Simulation summary

We ran rev-vdW-DF2 on cyclo[C(C(C)(CH2))CHCC(C)CHCH](ads) on Ru(10-11) and found that its shortest C–Ru bond length between adsorbate and surface is 1.94 Å and its longest C-C bond length in the adsorbate is 1.50 Å.